MS2 gives Li4Br3Cl (Pm-3m) (remark: doubtful: it includes the strain energy of another functional's geometry) a formation enthalpy of -1.73 eV per atom.

LDA gives MgAg6Zn (P4/mmm) (remark: doubtful: it includes the strain energy of another functional's geometry) a formation enthalpy of -0.09 eV per atom.

PBE predicts that rhombohedral GeSi$_{6}$C$_{7}$ (R3m, no. 160) has a formation enthalpy of -0.17 eV per atom.

revPBE gives HfO2 (P42/nmc) (remark: doubtful: it includes the strain energy of another functional's geometry) a formation enthalpy of -3.26 eV per atom. In the lab, HfO2 (monoclinic, P21/c) shows a formation enthalpy of -1144.7 kJ/mol, or -3.9547 eV/atom (298 K).

PBE predicts that monoclinic Ti$_{2}$AgAl$_{5}$ intermetallic (P2, no. 3) has a formation enthalpy of -0.15 eV per atom.

PBEsol predicts that trigonal Nb$_{3}$CO$_{2}$ (P$\bar{3}$m1, no. 164) has a formation enthalpy of -1.29 eV per atom.

MACE-MPA-0 (machine-learned potential) predicts that orthorhombic Ti$_{2}$SiGe (Pmmm, no. 47) has a formation enthalpy of -0.49 eV per atom.

SevenNet-l3i5 (machine-learned potential) predicts that Hf3Zr3Al6C10 (P-3m1) has a formation enthalpy of -0.62 eV per atom.

PBEsol gives tetragonal NbPtAl$_{2}$ intermetallic (I$\bar{4}$m2, no. 119) a formation enthalpy of -0.54 eV per atom.

WC gives PbAl2HfO6 (Imm2) (remark: doubtful: it includes the strain energy of another functional's geometry) a formation enthalpy of -2.68 eV per atom.

LDA predicts that orthorhombic zinc metasilicate (Ibam, no. 72) (remark: doubtful: it includes the strain energy of another functional's geometry) has a formation enthalpy of -2.54 eV per atom. In the lab, ZnSiO3 (phase not stated) shows a formation enthalpy of -294.6 kcal/mol (298 K).

RPBE gives hexagonal aluminum nitride (P6$_{3}$/mmc, no. 194) (starting from the P63/mmc structure) a formation enthalpy of -0.69 eV per atom. Measurements on AlN (hexagonal, P63mc) find a formation enthalpy of -318.6 kJ/mol, or -1.651 eV/atom.